First-principles data

InMo<sub>4</sub>S<sub>8</sub> in F-43m, cubic / DFT-PBE / magnetization M: 0.05 Bohr magnetons per atom
RuNaO<sub>2</sub> in R-3m, rhombohedral, [0001] axis strained by -4.5%, remaining dimensions unchanged / DFT-r2SCAN / magnetization M: 0.25 Bohr magnetons per atom
Tl2Fe2Ge2O7 in Ama2 / PBE+U / magnetization M: 0.00 Bohr magnetons per atom
Pb2FeN2 in I4/mmm / TPSS (remark: not the ground state) / magnetization M: 0.64 Bohr magnetons per atom
Fe<sub>4</sub>ZnCaO<sub>8</sub> in R3m, rhombohedral / DFT-PBE / magnetization M: 0.57 Bohr magnetons per atom
VCr<sub>2</sub>Te<sub>4</sub> in C2/m, monoclinic / DFT (LDA) / magnetization M: 1.07 Bohr magnetons per atom
Fe<sub>2</sub>K<sub>4</sub>O<sub>5</sub> in P2<sub>1</sub>/c, monoclinic / DFT-r2SCAN / magnetization M: 0.00 Bohr magnetons per atom
MnTi<sub>2</sub>Ca<sub>2</sub>O<sub>8</sub> in C2/m, monoclinic, (001) plane strained biaxially by -1% / DFT-PBEsol / magnetization M: 0.23 Bohr magnetons per atom